DFT results

Task: estimate the SevenNet-l3i5 (machine-learned potential) result for CaLaZn in I4mm.
Answer: bulk elastic modulus 22 GPa

Q: What does DFT (PBEsol) give for Na_{V} in A15 PdV₃ (1 in 24)?
A: The energy of substitution is 2.90 eV.

Task: estimate the DFT (PBEsol) result for the (100) surface plane of ClI₂Li₃ in Imm2 (4.3 Å film).
Answer: calculated bandgap energy 4.84 eV

Q: What does HISS give for Si_{N} (next to 2 C) in FeC₆N₆H₈O₂ in C2/m (1 in 12) (remark: doubtful)?
A: The calculated largest eigenvalue gap in the neighborhood of the Fermi level is 2.116 eV.

Task: estimate the HSE06 hybrid DFT result for NiSiTa in P6̄2m.
Answer: DOS within ~0.4 eV of EF 0.430 states/eV per atom

Task: estimate the r2SCAN meta-GGA result for Cr_{Tl}⁰ in CrF₆Tl in R3̄ (32-atom cell).
Answer: average outward movement of the atoms coordinating the defect site -0.241 Å and maximum change in position of a host atom 0.326 Å

Q: What does PET-OMAD-S (machine-learned potential) give for Hg2Zn3Cd5S4Se6 in Cm?
A: The atomic volume is 25.0 Å^3/atom.

Task: estimate the HISS result for V_{Al}⁰ in AlOTi₃ in Cmcm (30-atom cell) (remark: doubtful: the average over energy may be far from the value at the Fermi level itself, and can even change the other way).
Answer: DOS within ~0.4 eV of EF 0.434 states/eV per atom

Q: What does r²SCAN+rVV10 give for Au₂Co₁₃Ni₁₂ in Cm (close pair)?
A: The DOS within ~0.4 eV of EF is 0.884 states/eV per atom, the near-EF spin polarization is -69.41 %, the total spin moment ms of the cell is 32.71 μB and the maximum local spin moment is 2.006 μB.

Task: estimate the vdW-DF2 result for Hf3Sc3Ru4Ni2 in I4/mmm.
Answer: ΔHf -0.72 eV per atom

Task: estimate the HSE06+D3 result for an isolated sheet of SSeZr in Pmn2₁ (2 layers).
Answer: calculated smallest direct gap 1.550 eV

Task: estimate the DFT (PBEsol) result for a (001) film of PdIn (about 10 Å thick).
Answer: calculated bandgap energy 0.00 eV

Q: What does PET-OMat-S (machine-learned potential) give for the (100) surface plane of CS₃Y₄ in I4/mmm (10.8 Å film)?
A: The surface energy γ is 0.53 J m-2.

Q: What does DFT-LDA give for the (110) surface plane of BMg₃N₃ in P4/mmm (6.5 Å film)?
A: The VBM depth below vacuum is 4.19 eV.

Q: What does HSE06 hybrid DFT give for Ta_{Fe}⁰ in FeTa₃ in Pm3̄n (32-atom cell)?
A: The DOS within ~0.4 eV of EF is 0.549 states/eV per atom.

Q: What does r2SCAN meta-GGA give for Al₁₆MoTa₂Ti₄W in Pm (remark: doubtful: the cells may differ in a second way, such as a distortion that only some of them made, so their differences needn't come from the stated change)?
A: The average nearest-neighbor distance is 2.678 Å.

Q: What does rev-vdW-DF2 give for BiSb₃SeTe₅ in Pm?
A: The ΔE_mix vs. P2/m Sb₄SeTe₅ and P2/m Bi₄SeTe₅ is 2.524 meV/atom.

Q: What does DFT (PBEsol) give for Rb2PdF6 in Fm-3m?
A: The ΔHf is -2.14 eV per atom.

Q: What does HSE06 hybrid DFT give for the (001) surface plane of Ni₄P₂Sr in P4₂/mnm (8.7 Å film)?
A: The calculated bandgap energy is 0.00 eV.

Q: What does r2SCAN meta-GGA give for AlMg₃Sr₄ in P4/mmm?
A: The lattice parameter a is 4.100 Å and the unit-cell parameter c is 16.79 Å.

Task: estimate the r²SCAN+D3(BJ)-ATM result for the (110) surface plane of ordered Sr₀.₅Ca₀.₅O in P4/mmm (17.4 Å film).
Answer: VBM depth below vacuum 3.77 eV

Q: What does r²SCAN+rVV10+SOC give for a neutral Mo-on-Ir antisite in Mo2Ir3Rh3 in P-6m2 (24-atom cell, from the pure elements) (remark: doubtful: it includes the strain energy of another functional's geometry)?
A: The E_form is 0.25 eV.

Q: What does r2SCAN meta-GGA give for the (110) surface plane of Cu₂HfSc₃ in P4mm (6.7 Å film)?
A: The net spin moment is 0.10 Bohr magnetons per atom.

Q: What does DFT-LDA give for the (010) surface plane of NiSn₂ in Pnma (8.0 Å film) (remark: doubtful: it includes the strain energy of another functional's geometry)?
A: The surface energy γ is 1.06 J m-2.